First-principles data

| Formula | System | Theory | SiCl restoring force (t = 12.3 fs) [eV/Å] | SiCl restoring force (t = 26.2 fs) [eV/Å] | SiCl restoring force (t = 43.06 fs) [eV/Å] | SiCl restoring force (t = 63.68 fs) [eV/Å] | SiCl restoring force (t = 86.32 fs) [eV/Å] | SiCl restoring force (t = 109.57 fs) [eV/Å] |
|---|---|---|---|---|---|---|---|---|
| Si0.5Ge0.5(100)-(2×1), with one Cl on each dimer atom | recoil ejection of SiCl from the surface, kick 25° from the outward normal at a random open azimuth to the group SiCl as a whole, which has 3 Si-Ge bonds to the surface and whose Si lies 2.03 Å below the highest atom, 1.22 nm² cell at 0 K, one trajectory after a recoil of 7.851 eV | r2SCAN molecular dynamics | 3.24 | 3.94 | 1.55 | 0.67 | 0.49 | 0.49 |